formula  space group  system  method  remark  integrated spin magnetization in the atom's Voronoi volume [electrons]  l = 0 projected spin population in the atom's PAW sphere [electrons]  p-orbital spin population in the atom's PAW sphere [electrons]  d-orbital spin population in the atom's PAW sphere [electrons]
monoclinic HfO2  P21/c  Ca on Hf's site next to Ti on Hf's site, charge -1, spin 1/2, about C1 symmetry, nucleus: Hf with 7 O at 1.98 to 2.30 Å, 2.18 Å from the atom with the most spin  HSE06  this charge is never the stable one  -0.014  -0.001  -0.001  -0.014